DFT results

Formula & Space group & Method & Remark & E_mix (ref. Sr3In and La3In, both Fm-3m) [meV/atom] \\
\hline
SrLa2In & Fm-3m & PBE & doubtful: the cell and its end members may not have kept one structure & 29.75 \\